DFT results

With DFT (LDA), we obtain for GaAl2As3 (#21) a polycrystalline longitudinal elastic wave velocity vl of 5.534 km/s, an isotropic aggregate VS of 3.124 km/s and a Debye temperature derived from elastic moduli of 367.2 K.
Calculations on ilmenite-type NaMnCl3 (+1.5% (11-20) biaxial strain) with DFT-PBEsol yield a lowest optical-branch frequency at the BZ center (negative for an imaginary mode) of 79.51 cm-1.
Calculations on CaRh2TlSi (#107) (pressure: 5 GPa) with DFT-PBEsol (remark: without LO-TO splitting) yield a top zone-centre optical mode of 403 cm-1.
Calculations on Li5PS (#123) with DFT-PBEsol yield a Debye temperature derived from elastic moduli of 654.7 K.
With r2SCAN+SOC, we obtain for WRu3 (#194) a DOS within ~0.2 eV of EF of 0.996 states/eV per atom.
Calculations on BeAg2SnTe3Se (#1) with DFT-HSE06 yield a calculated band gap Eg of 1.22 eV.
With HSE12s, we obtain for Mg2PbGeN4 (#31) a calculated direct band gap of 1.974 eV.
Calculations on ScW5 (#65) with PET-OMAD-S (machine-learned potential) yield a lowest optical-branch frequency at the BZ center (negative for an imaginary mode) of 139.0 cm-1.
With DFT-r2SCAN, we obtain for CaYIr2Ga (Imm2) (+1.5% shear strain between [001] and [100]) (remark: without LO-TO splitting) a top zone-centre optical mode of 231 cm-1.
With vdW-DF2, we obtain for AcSBr (P4/nmm) (-1.2% uniaxial strain along [001]) an average volume per atom of 34.2 Å3/atom.
Calculations on GaO (#71) (pressure: 4 GPa) with evGW0@r2SCAN yield a calculated band gap Eg of 4.09 eV.
Calculations on Te2Se (#160) (pressure: 0.5 GPa) with MN15 yield a calculated direct band gap of 1.876 eV.
With DFT-PBEsol, we obtain for rhombohedral perovskite BiAlO3 a lowest optical-branch frequency at the BZ center (negative for an imaginary mode) of 81.43 cm-1, a direction-averaged optical dielectric constant of 6.205, a n_avg (long-wavelength limit, mean over directions) of 2.491 and a birefringence (ne − no) of -0.062.
Calculations on AlScCu2O2Te2 (P4mm) with DFT-PBEsol (remark: without LO-TO splitting) yield a top zone-centre optical mode of 560 cm-1.
With optB88-vdW, we obtain for MgCu2SiS2Se2 (#5) an average volume per atom of 21.2 Å3/atom.
Calculations on MgLaNi2Sb2 (#164) with SCAN yield a DOS within ~0.2 eV of EF of 0.496 states/eV per atom.